Computed values

Q: What does MS0 give for GaBNAs (space group P-6m2) (remark: doubtful: it includes the strain energy of another functional's geometry)?
A: The E_form is 0.13 eV atom⁻¹.

Task: estimate the GGA-PBEsol result for GaIn5N6 (space group P3m1).
Answer: E_form -0.06 eV atom⁻¹

Q: What does PET-OMat-S (machine-learned potential) give for AlRb3H6 (space group Fm-3m)?
A: The E_form is -0.22 eV atom⁻¹.

Q: What does HSE06 give for MoNbTi3Ge3 (space group P4mm)?
A: The E_form is -0.32 eV atom⁻¹.

Task: estimate the PET-MAD-S 1.6 (machine-learned potential) result for PbRh4Mg4Si3 (space group I4mm).
Answer: E_form -0.57 eV atom⁻¹

Q: What does MACE-MPA-0 (machine-learned potential) give for In4SiGe3O14 (space group R-3m)?
A: The E_form is -1.90 eV atom⁻¹.

Task: estimate the r²SCAN result for In3NAs2 (space group I-4m2).
Answer: E_form -0.12 eV atom⁻¹

Task: estimate the optB88-vdW result for BaLaRuO4 (space group I4mm) (remark: doubtful: it includes the strain energy of another functional's geometry).
Answer: E_form -2.62 eV atom⁻¹

Q: What does N12 give for Cd2Zn3S2Te3 (space group R3m)?
A: The E_form is -0.43 eV atom⁻¹.

Task: estimate the optB88-vdW result for In2CdSiAsP3 (space group Cm) (remark: doubtful: it includes the strain energy of another functional's geometry).
Answer: E_form -0.19 eV atom⁻¹

Q: What does HSE06 give for Ca2CuO2F2 (space group I4/mmm)?
A: The E_form is -2.62 eV atom⁻¹.

Task: estimate the GGA-PBEsol result for BaSrY2Se6 (space group Cm).
Answer: E_form -1.70 eV atom⁻¹

Q: What does r2SCAN+rVV10 give for HfWNbC3 (space group P3m1)?
A: The E_form is -0.07 eV atom⁻¹.

Q: What does vdW-DF2 give for CuNO3 (space group R-3c)?
A: The E_form is -0.34 eV atom⁻¹.

Task: estimate the r²SCAN result for GaAlMg3Se6 (space group R3m).
Answer: E_form -1.07 eV atom⁻¹

Q: What does SCAN give for Pd4Zr3As4 (space group I-42m) (remark: doubtful: it includes the strain energy of another functional's geometry)?
A: The E_form is -0.86 eV atom⁻¹.

Task: estimate the GGA-PBEsol result for MgAu2SiTe4 (space group I-4).
Answer: E_form -0.17 eV atom⁻¹

Task: estimate the GGA-PBEsol result for GaAl2Sb3 (space group R3).
Answer: E_form -0.11 eV atom⁻¹

Q: What does LDA give for LiZrRhSi (space group F-43m)?
A: The E_form is -0.85 eV atom⁻¹.

Task: estimate the LDA result for Sn2La4Ca2CN (space group I4/mmm).
Answer: E_form -0.82 eV atom⁻¹

Task: estimate the r2SCAN+rVV10 result for Co2NiSi2 (space group P3m1).
Answer: E_form -0.29 eV atom⁻¹

Q: What does PET-OMAD-S (machine-learned potential) give for BaMgAgGe2 (space group I-4m2)?
A: The E_form is -0.45 eV atom⁻¹.

Q: What does rev-vdW-DF2 give for Al2SrS2Se2 (space group Cccm) (remark: doubtful: it includes the strain energy of another functional's geometry)?
A: The E_form is -1.45 eV atom⁻¹.

Task: estimate the LDA result for CuRhHf2 (space group P4/mmm) (remark: doubtful: it includes the strain energy of another functional's geometry).
Answer: E_form -0.47 eV atom⁻¹